crystal & system & theory & remark & local magnetic moment on the Co atom from Hirshfeld partitioning [μ_B] & total magnetic moment [μ_B] \\
\hline
one Co atom on free-standing pristine graphene, at 4% biaxial tension & where it lands & r2SCAN+rVV10 & the spin state depends on the k-mesh & 1.33 & 1 \\